Relaxed structures from a DFT study of Ca on Ga's site next to interstitial Li in Ga2O3 (C2/m); on the Ga site with 6 O at 1.94 to 2.07 Å

They can include metastable forms, forms that only their symmetry keeps from distorting, and reference structures, such as a clean host or a free molecule. Many lattices were held, and may come from another functional. Learned potentials proposed many of the starting structures, and made any amorphous part.

A supercell with the defect (1 Ca, 135 Ga, 1 Li and 204 O atoms), relaxed in r2SCAN:
341
Lattice="-8.9059 -7.5996 11.2798 -7.5171 13.6793 5.6388 -10.8679 -12.1593 -5.6454" pbc="T T T"
O -11.169 -10.633 -4.267
Ga -10.162 -9.119 -3.985
O -7.304 -7.592 -3.442
O -9.686 -9.124 -2.212
O -9.697 -6.074 -2.215
Ga -12.961 -12.161 -1.669
Ga -12.943 -9.128 -1.679
Ga -12.95 -6.094 -1.687
Ga -6.827 -4.557 -1.673
Ga -12.974 -3.019 -1.665
O -11.957 -10.647 -1.374
O -11.945 -7.611 -1.383
O -5.83 -6.076 -1.384
O -11.986 -4.556 -1.367
O -5.833 -3.034 -1.389
Ga -10.037 -7.605 -1.06
Ga -16.186 -3.033 -1.061
Ga -10.064 -4.56 -1.047
Ga -3.927 -3.034 -1.047
O -14.293 -12.16 -0.355
O -8.143 -7.614 -0.365
O -14.309 -6.248 -0.435
O -8.152 -4.557 -0.365
O -14.324 -2.882 -0.422
O -8.147 -1.505 -0.368
O -14.293 0.039 -0.361
O -14.272 -9.148 -0.347
O -16.52 -4.579 0.242
O -10.201 -9.136 0.343
O -10.164 -6.106 0.321
O -10.179 -3.011 0.329
O -16.378 -1.478 0.332
O -10.216 0.006 0.347
O -16.357 1.542 0.343
O -16.343 -10.637 0.372
O -16.383 -7.665 0.443
O -4.097 -1.514 0.354
Ga -14.294 -7.629 0.933
Ga -14.457 -13.691 1.037
Ga -14.44 -10.672 1.047
Ga -8.306 -6.079 1.023
Ga -8.316 -3.039 1.031
Ga -14.466 -1.48 1.041
Ga -2.207 -1.514 1.049
Ga -8.331 -0.001 1.036
Ga -14.457 1.546 1.031
Ga -2.206 1.521 1.045
Ga -8.331 3.035 1.032
Ca -14.45 -4.562 1.162
O -12.53 -10.652 1.381
O -12.446 -7.595 1.388
O -6.417 -6.074 1.375
O -12.307 -4.565 1.435
O -18.708 -3.003 1.381
O -6.418 -3.039 1.375
O -12.534 -1.523 1.385
O -18.69 0.012 1.374
O -6.423 0.003 1.377
O -12.544 1.534 1.366
O -6.427 3.037 1.369
Ga -17.906 -7.594 1.539
Ga -17.731 -4.535 1.627
Ga -17.698 -10.656 1.653
Ga -11.504 -9.148 1.673
Ga -11.406 -6.091 1.704
Ga -5.417 -4.555 1.667
Ga -11.461 -3.002 1.689
Ga -17.672 -1.502 1.66
Ga -5.426 -1.515 1.664
Ga -11.555 0.01 1.656
Ga -17.684 1.526 1.653
Ga -5.428 1.523 1.674
Ga -11.547 3.05 1.654
O -14.819 -12.175 2.205
O -8.696 -7.598 2.195
O -8.699 -4.563 2.193
O -8.689 -1.523 2.196
O -2.576 0.006 2.207
O -14.817 0.06 2.192
O -8.692 1.518 2.194
O -2.572 3.041 2.204
O -14.822 3.06 2.196
O -8.709 4.551 2.183
O -14.702 -9.169 2.254
O -14.97 -2.775 2.329
O -14.848 -6.404 2.356
Li -15.837 -7.849 2.712
O -17.207 -16.717 3.432
O -17.205 -13.676 3.43
O -17.232 -10.622 3.427
O -17.432 -7.612 3.374
O -17.223 -4.572 3.402
O -4.955 -4.559 3.441
O -17.264 -1.502 3.446
O -4.954 -1.518 3.438
O -11.068 0.011 3.428
O -17.213 1.523 3.429
O -11.074 3.044 3.429
O -11.083 6.086 3.429
O -4.926 7.593 3.426
O -11.063 -9.143 3.453
O -11.021 -6.097 3.494
O -11.026 -3.004 3.474
O -4.961 1.525 3.453
O -5.005 4.537 3.457
Ga -14.347 -12.195 3.974
Ga -8.216 -7.6 3.97
Ga -8.223 -4.559 3.971
Ga -20.5 -4.55 3.965
Ga -14.352 -2.972 4.009
Ga -20.47 -1.518 3.969
Ga -8.223 -1.522 3.973
Ga -14.349 0.01 3.96
Ga -8.236 1.51 3.971
Ga -14.347 3.042 3.967
Ga -8.249 4.541 3.952
Ga -14.336 6.079 3.966
Ga -8.21 7.591 3.985
Ga -14.202 -9.184 4.055
Ga -14.259 -6.102 4.062
O -13.343 -4.525 4.203
O -7.243 6.047 4.246
O -7.233 9.127 4.235
O -19.48 -12.161 4.256
O -13.29 -10.722 4.298
O -19.524 -9.135 4.267
O -19.512 -6.071 4.263
O -7.222 -6.078 4.257
O -19.484 -3.045 4.263
O -7.222 -3.04 4.261
O -13.325 -1.48 4.318
O -19.487 0.005 4.273
O -7.225 -0.001 4.267
O -13.349 1.528 4.264
O -7.246 3.03 4.273
O -13.345 4.558 4.258
O -13.277 -7.631 4.357
Ga -17.571 -15.2 4.588
Ga -17.573 -12.159 4.582
Ga -11.387 -10.672 4.604
Ga -17.635 -9.137 4.617
Ga -11.385 -7.615 4.627
Ga -17.608 -6.065 4.586
Ga -11.423 -4.542 4.595
Ga -17.57 -3.036 4.572
Ga -5.313 -3.04 4.594
Ga -11.429 -1.499 4.607
Ga -17.573 0.007 4.595
Ga -5.317 -0.003 4.594
Ga -11.449 1.519 4.579
Ga -17.562 3.036 4.587
Ga -5.339 3.035 4.625
Ga -11.445 4.562 4.578
Ga -5.33 6.081 4.596
Ga -11.441 7.612 4.574
O -15.676 -9.088 5.219
O -15.681 -15.191 5.28
O -15.685 -12.144 5.273
O -9.529 -7.608 5.302
O -15.691 -6.103 5.265
O -21.819 -4.556 5.283
O -9.539 -4.554 5.297
O -15.694 -3.047 5.303
O -21.808 -1.52 5.278
O -9.542 -1.511 5.297
O -15.679 -0.004 5.277
O -9.572 1.51 5.276
O -15.673 3.032 5.279
O -9.57 4.556 5.278
O -9.569 7.614 5.274
O -9.561 10.649 5.284
O -17.737 -16.71 5.987
O -17.737 -13.671 5.987
O -17.741 -10.63 5.99
O -11.59 -9.136 6.01
O -17.746 -7.605 5.973
O -11.603 -6.064 6.009
O -17.744 -4.57 5.979
O -5.485 -4.557 5.995
O -11.609 -3.044 6.005
O -17.74 -1.521 5.997
O -5.481 -1.519 5.995
O -11.609 0.002 5.997
O -17.732 1.515 5.99
O -11.631 3.039 5.988
O -11.633 6.082 5.985
O -11.618 9.128 5.984
Ga -15.852 -13.676 6.682
Ga -21.982 -12.157 6.676
Ga -15.851 -10.639 6.677
Ga -21.983 -9.119 6.682
Ga -15.844 -7.593 6.669
Ga -21.98 -6.082 6.684
Ga -9.718 -6.072 6.697
Ga -15.86 -4.555 6.686
Ga -21.982 -3.044 6.678
Ga -9.719 -3.041 6.688
Ga -15.857 -1.52 6.687
Ga -9.726 -0.008 6.683
Ga -15.844 1.515 6.679
Ga -9.78 3.016 6.673
Ga -15.842 4.556 6.673
Ga -9.79 6.098 6.675
Ga -9.734 9.137 6.68
O -20.068 -15.2 7.007
O -20.071 -12.161 7
O -13.941 -10.623 6.997
O -20.069 -9.115 7.001
O -13.938 -7.595 7.027
O -20.068 -6.078 7.007
O -7.812 -6.078 7.015
O -13.943 -4.567 6.985
O -20.073 -3.041 7.008
O -7.811 -3.042 7.018
O -13.95 -1.525 7.027
O -20.07 -0.003 7.016
O -7.818 -0.013 7.015
O -13.942 1.515 7.016
O -7.886 2.979 6.982
O -13.943 4.558 7.016
O -7.906 6.13 6.988
Ga -19.074 -13.678 7.293
Ga -12.943 -12.148 7.29
Ga -19.085 -10.639 7.301
Ga -12.928 -9.112 7.31
Ga -19.074 -7.597 7.301
Ga -12.934 -6.075 7.316
Ga -19.074 -4.557 7.297
Ga -6.815 -4.561 7.305
Ga -12.949 -3.044 7.303
Ga -19.072 -1.524 7.299
Ga -6.812 -1.527 7.302
Ga -12.944 -0.006 7.3
Ga -19.056 1.504 7.304
Ga -12.954 3.036 7.307
Ga -12.954 6.079 7.306
O -22.333 -13.683 7.824
O -16.207 -12.154 7.832
O -22.327 -10.638 7.83
O -16.204 -9.115 7.818
O -22.334 -7.599 7.841
O -10.087 -7.594 7.847
O -16.213 -6.081 7.832
O -22.339 -4.562 7.838
O -16.218 -3.043 7.847
O -22.341 -1.525 7.837
O -10.085 -1.524 7.845
O -16.21 0 7.841
O -10.115 1.501 7.84
O -16.209 3.039 7.836
O -10.083 4.555 7.833
O -10.12 7.62 7.841
O -10.102 10.65 7.847
O -10.08 -4.555 7.851
O -18.595 -10.646 9.065
O -12.466 -9.113 9.082
O -18.582 -7.597 9.066
O -24.73 -6.074 9.07
O -12.468 -6.074 9.086
O -18.595 -4.561 9.068
O -12.477 -3.043 9.077
O -18.598 -1.527 9.072
O -12.472 -0.002 9.074
O -18.568 1.496 9.073
O -12.466 3.04 9.075
O -12.469 6.079 9.076
Ga -15.733 -9.113 9.599
Ga -21.864 -7.603 9.619
Ga -9.614 -7.591 9.622
Ga -15.737 -6.079 9.608
Ga -21.863 -4.568 9.611
Ga -9.609 -4.557 9.622
Ga -15.737 -3.041 9.617
Ga -21.867 -1.535 9.61
Ga -9.611 -1.524 9.615
Ga -15.736 -0.002 9.615
Ga -9.636 1.501 9.608
Ga -15.729 3.037 9.609
Ga -9.627 4.559 9.613
O -20.848 -9.112 9.887
O -14.737 -7.596 9.895
O -20.861 -6.082 9.895
O -8.612 -6.074 9.906
O -14.739 -4.562 9.895
O -20.866 -3.048 9.9
O -8.608 -3.038 9.907
O -14.739 -1.522 9.904
O -20.861 -0.022 9.904
O -14.735 1.517 9.896
O -14.736 4.559 9.893
Ga -18.948 -9.118 10.225
Ga -25.096 -7.598 10.226
Ga -12.834 -7.594 10.243
Ga -18.957 -6.081 10.229
Ga -25.087 -4.559 10.228
Ga -12.834 -4.556 10.242
Ga -18.958 -3.043 10.229
Ga -12.834 -1.52 10.234
Ga -18.95 -0.013 10.236
Ga -12.832 1.517 10.233
Ga -12.833 4.558 10.237
Ga -12.834 7.599 10.237
O -10.947 -7.591 10.93
O -17.067 -6.077 10.916
O -10.943 -4.556 10.928
O -23.195 -4.546 10.918
O -17.07 -3.04 10.921
O -10.944 -1.523 10.919
O -17.064 -0.008 10.926
O -10.952 1.514 10.924
O -17.048 3.029 10.929
O -10.95 4.562 10.928
O -13.003 -6.076 11.641
O -19.126 -4.559 11.622
O -13.004 -3.043 11.64
O -19.127 -1.52 11.63
O -13 -0.004 11.629
O -19.111 1.505 11.64
O -13.003 3.039 11.629
O -13.002 6.081 11.634
Ga -23.366 -3.032 12.319
Ga -11.109 -3.041 12.319
Ga -17.235 -1.52 12.323
Ga -17.23 1.507 12.34
Ga -17.227 4.557 12.341
O -21.46 0.011 12.646
O -15.326 1.512 12.642
O -15.328 4.567 12.64
O -21.456 -3.031 12.65
O -15.328 -1.523 12.653
Ga -20.46 -1.51 12.935
Ga -14.326 -0.004 12.942
Ga -14.342 3.041 12.93
Ga -14.332 6.082 12.945
Ga -14.337 -3.044 12.952
O -17.597 -0.011 13.489
O -17.599 3.037 13.481
O -19.995 1.534 14.703
O -13.894 3.058 14.697
Ga -17.132 3.046 15.256
O -16.141 4.57 15.537

A supercell with the defect (1 Ca, 135 Ga and 204 O atoms, charge -1), relaxed in r2SCAN:
340
Lattice="-8.9059 -7.5996 11.2798 -7.5171 13.6793 5.6388 -10.8679 -12.1593 -5.6454" pbc="T T T"
O -11.183 -10.649 -4.258
Ga -10.155 -9.139 -3.98
O -7.331 -7.6 -3.422
O -9.706 -9.123 -2.196
O -9.705 -6.077 -2.198
Ga -12.959 -12.162 -1.672
Ga -12.955 -9.12 -1.668
Ga -12.958 -6.08 -1.666
Ga -6.817 -4.559 -1.656
Ga -12.959 -3.04 -1.668
O -11.964 -10.643 -1.376
O -11.963 -7.6 -1.372
O -5.83 -6.084 -1.36
O -11.965 -4.559 -1.372
O -5.827 -3.034 -1.359
Ga -10.053 -7.6 -1.052
Ga -10.052 -4.56 -1.052
Ga -16.184 -3.047 -1.05
Ga -3.922 -3.038 -1.045
O -14.291 -12.155 -0.369
O -14.292 -9.116 -0.361
O -8.165 -7.598 -0.353
O -14.294 -6.081 -0.359
O -8.162 -4.559 -0.356
O -14.293 -3.044 -0.359
O -8.162 -1.523 -0.361
O -14.285 -0.021 -0.355
O -10.219 -3.042 0.35
O -10.216 -0.006 0.35
O -16.351 -10.639 0.354
O -10.218 -9.118 0.355
O -16.351 -7.6 0.352
O -10.22 -6.078 0.356
O -16.351 -4.563 0.35
O -16.352 -1.533 0.353
O -4.094 -1.523 0.354
O -16.35 1.476 0.352
Ga -14.45 -10.632 1.034
Ga -14.459 -7.598 1.042
Ga -8.335 -6.081 1.042
Ga -14.46 -4.558 1.039
Ga -8.33 -3.043 1.039
Ga -14.458 -1.521 1.041
Ga -2.209 -1.52 1.046
Ga -8.334 -0.003 1.039
Ga -14.449 1.518 1.04
Ga -2.214 1.518 1.048
Ga -8.333 3.039 1.043
Ga -14.462 -13.677 1.053
O -12.54 -10.632 1.361
O -12.551 -7.597 1.371
O -6.426 -6.078 1.374
O -12.553 -4.56 1.37
O -18.68 -3.039 1.369
O -6.425 -3.04 1.377
O -12.549 -1.525 1.37
O -18.687 -0.001 1.372
O -6.429 -0.004 1.37
O -12.537 1.507 1.377
O -6.426 3.042 1.373
Ga -17.688 -10.634 1.667
Ga -11.549 -9.115 1.66
Ga -17.687 -7.598 1.658
Ga -11.554 -6.078 1.659
Ga -17.683 -4.559 1.659
Ga -5.425 -4.56 1.661
Ga -11.552 -3.042 1.657
Ga -17.685 -1.516 1.659
Ga -5.426 -1.52 1.659
Ga -11.548 -0.01 1.66
Ga -17.685 1.521 1.651
Ga -5.437 1.517 1.665
Ga -11.545 3.029 1.665
O -14.764 -12.141 2.182
O -14.814 -9.115 2.196
O -8.692 -7.6 2.202
O -14.819 -6.077 2.198
O -8.689 -4.559 2.2
O -14.819 -3.041 2.2
O -8.692 -1.524 2.197
O -14.816 -0.006 2.2
O -2.576 -0.003 2.204
O -8.691 1.518 2.199
O -14.78 3.018 2.219
O -2.564 3.047 2.207
O -8.69 4.559 2.202
O -17.065 -16.985 3.307
O -17.067 -13.416 3.305
O -17.221 -10.58 3.435
O -11.08 -9.12 3.433
O -17.211 -7.581 3.43
O -11.081 -6.078 3.431
O -17.209 -4.554 3.432
O -4.948 -4.558 3.43
O -11.083 -3.043 3.429
O -17.208 -1.519 3.432
O -4.949 -1.521 3.429
O -11.075 -0.007 3.434
O -17.214 1.52 3.429
O -4.956 1.522 3.436
O -11.074 3.036 3.441
O -4.959 4.557 3.441
O -11.076 6.08 3.434
O -4.956 7.594 3.438
Ga -14.359 -12.157 3.969
Ga -14.347 -9.122 3.972
Ga -8.218 -7.598 3.976
Ga -14.349 -6.08 3.972
Ga -20.477 -4.558 3.97
Ga -8.214 -4.559 3.973
Ga -14.344 -3.041 3.974
Ga -20.477 -1.52 3.975
Ga -8.217 -1.524 3.97
Ga -14.346 -0.004 3.972
Ga -8.221 1.516 3.975
Ga -14.336 3.036 3.987
Ga -8.218 4.556 3.977
Ga -14.349 6.079 3.975
Ga -8.221 7.595 3.974
O -19.503 -12.164 4.243
O -7.218 -0.003 4.248
O -13.345 -10.637 4.256
O -19.487 -9.109 4.26
O -13.352 -7.599 4.257
O -19.479 -6.077 4.257
O -7.216 -6.08 4.251
O -13.349 -4.562 4.261
O -19.476 -3.039 4.255
O -7.22 -3.041 4.278
O -13.347 -1.522 4.263
O -19.476 -0.001 4.257
O -13.347 1.511 4.278
O -7.222 3.036 4.262
O -13.348 4.562 4.28
O -7.222 6.078 4.264
O -7.225 9.114 4.264
Ca -17.586 -15.2 4.495
Ga -17.569 -12.122 4.589
Ga -11.445 -10.641 4.591
Ga -17.575 -9.094 4.598
Ga -11.447 -7.601 4.585
Ga -17.571 -6.072 4.591
Ga -11.439 -4.558 4.593
Ga -17.571 -3.036 4.593
Ga -5.304 -3.039 4.592
Ga -11.436 -1.526 4.591
Ga -17.569 0.003 4.588
Ga -5.309 -0.002 4.592
Ga -11.444 1.519 4.588
Ga -17.572 3.037 4.592
Ga -5.315 3.036 4.601
Ga -11.44 4.563 4.589
Ga -5.314 6.075 4.598
Ga -11.44 7.597 4.589
O -15.654 -12.113 5.296
O -15.673 -9.099 5.283
O -9.561 -7.607 5.272
O -15.679 -6.073 5.282
O -21.809 -4.563 5.271
O -9.549 -4.553 5.275
O -15.679 -3.038 5.28
O -21.804 -1.519 5.286
O -9.548 -1.53 5.275
O -15.679 0 5.281
O -9.56 1.528 5.274
O -15.679 3.038 5.286
O -9.552 4.563 5.283
O -9.552 7.6 5.283
O -9.555 10.636 5.288
O -15.508 -15.2 5.402
O -17.74 -10.598 5.989
O -11.609 -9.121 5.989
O -17.737 -7.589 5.991
O -11.619 -6.089 5.978
O -17.739 -4.557 5.991
O -5.474 -4.56 5.973
O -11.612 -3.042 5.984
O -17.735 -1.52 5.99
O -5.474 -1.519 5.971
O -11.618 0.007 5.979
O -17.737 1.518 5.991
O -11.612 3.045 5.995
O -11.609 6.081 5.996
O -11.609 9.118 5.995
O -17.709 -16.895 6.063
O -17.71 -13.504 6.061
Ga -15.842 -13.673 6.687
Ga -21.988 -12.155 6.684
Ga -15.842 -10.64 6.679
Ga -21.98 -9.121 6.679
Ga -9.724 -9.125 6.681
Ga -15.841 -7.601 6.68
Ga -21.97 -6.088 6.674
Ga -9.733 -6.098 6.666
Ga -15.851 -4.56 6.681
Ga -21.983 -3.04 6.695
Ga -9.709 -3.041 6.692
Ga -15.846 -1.519 6.679
Ga -9.735 0.017 6.666
Ga -15.848 1.521 6.683
Ga -9.725 3.047 6.683
Ga -15.85 4.562 6.681
Ga -9.724 6.081 6.683
Ga -9.721 9.12 6.686
O -20.041 -15.199 7
O -20.089 -12.149 7.021
O -13.929 -10.625 7.017
O -20.072 -9.118 7.01
O -13.934 -7.592 7.015
O -20.059 -6.086 7
O -7.838 -6.108 6.959
O -13.94 -4.555 7.014
O -20.064 -3.039 6.999
O -13.938 -1.52 7.015
O -20.062 0 6.999
O -7.839 0.031 6.957
O -13.94 1.519 7.019
O -7.818 3.047 7.005
O -13.943 4.56 7.017
O -7.814 6.083 7.011
O -7.792 -3.04 7.079
Ga -19.062 -13.658 7.298
Ga -12.937 -12.145 7.307
Ga -19.073 -10.64 7.291
Ga -12.934 -9.11 7.303
Ga -19.068 -7.603 7.301
Ga -12.937 -6.072 7.301
Ga -19.076 -4.561 7.3
Ga -6.814 -4.607 7.274
Ga -12.936 -3.038 7.302
Ga -19.072 -1.52 7.297
Ga -6.816 -1.471 7.271
Ga -12.938 0 7.302
Ga -19.073 1.522 7.301
Ga -12.943 3.041 7.304
Ga -12.947 6.081 7.299
O -22.336 -13.685 7.842
O -22.348 -10.636 7.841
O -16.205 -9.115 7.84
O -22.332 -7.605 7.838
O -10.096 -7.613 7.84
O -16.206 -6.08 7.838
O -22.283 -4.579 7.821
O -10.129 -4.589 7.797
O -16.208 -3.039 7.837
O -10.128 -1.494 7.798
O -16.207 -0.001 7.838
O -10.097 1.532 7.84
O -16.208 3.04 7.84
O -10.086 4.566 7.841
O -10.079 7.601 7.841
O -10.081 10.638 7.845
O -16.172 -12.138 7.858
O -22.323 -1.519 7.858
O -18.602 -10.641 9.069
O -24.731 -9.136 9.071
O -12.468 -9.116 9.078
O -18.593 -7.602 9.073
O -24.738 -6.139 9.076
O -12.47 -6.075 9.078
O -18.584 -4.564 9.07
O -12.47 -3.039 9.081
O -18.596 -1.52 9.072
O -12.474 -0.002 9.079
O -18.585 1.524 9.071
O -12.474 3.042 9.078
O -12.473 6.078 9.073
Ga -15.734 -9.122 9.611
Ga -21.863 -7.601 9.615
Ga -9.61 -7.61 9.614
Ga -15.738 -6.084 9.612
Ga -21.878 -4.566 9.607
Ga -9.705 -4.597 9.583
Ga -15.743 -3.042 9.611
Ga -21.829 -1.522 9.64
Ga -9.705 -1.487 9.585
Ga -15.739 0.002 9.613
Ga -9.61 1.527 9.614
Ga -15.74 3.041 9.615
Ga -9.614 4.566 9.614
O -8.856 -3.042 9.848
O -20.864 -9.123 9.902
O -14.739 -7.601 9.901
O -20.861 -6.085 9.897
O -8.635 -6.078 9.89
O -14.745 -4.561 9.903
O -20.849 -3.062 9.888
O -14.747 -1.521 9.903
O -20.848 0.018 9.889
O -14.741 1.521 9.902
O -14.741 4.559 9.903
Ga -18.956 -9.123 10.227
Ga -25.092 -7.623 10.239
Ga -12.832 -7.599 10.237
Ga -18.96 -6.081 10.229
Ga -25.086 -4.599 10.231
Ga -12.845 -4.56 10.245
Ga -18.957 -3.044 10.229
Ga -12.848 -1.52 10.247
Ga -18.955 0.005 10.231
Ga -12.832 1.523 10.236
Ga -12.835 4.561 10.237
Ga -12.824 7.6 10.231
O -10.947 -7.607 10.924
O -17.068 -6.082 10.921
O -23.17 -4.608 10.937
O -10.984 -4.589 10.945
O -17.071 -3.039 10.923
O -10.985 -1.488 10.945
O -17.069 -0.001 10.923
O -10.948 1.53 10.923
O -17.071 3.039 10.922
O -10.945 4.563 10.923
O -13.016 -6.093 11.637
O -19.119 -4.567 11.633
O -13.006 -3.04 11.638
O -19.13 -1.521 11.631
O -13.016 0.015 11.639
O -19.122 1.524 11.633
O -13.003 3.043 11.636
O -13.001 6.079 11.639
Ga -23.358 -3.046 12.329
Ga -11.091 -3.038 12.32
Ga -17.243 -1.52 12.324
Ga -17.241 1.52 12.322
O -15.335 4.556 12.647
O -21.443 -3.056 12.687
O -15.333 -1.52 12.654
O -21.445 0.019 12.688
O -15.336 1.522 12.654
Ga -14.333 -3.039 12.947
Ga -20.472 -1.518 12.937
Ga -14.341 0.003 12.946
Ga -14.336 3.041 12.943
Ga -14.337 6.078 12.953
O -17.598 -0.001 13.48
O -17.603 3.035 13.481
O -19.979 1.526 14.721
Ga -17.134 3.033 15.254
O -16.137 4.547 15.549
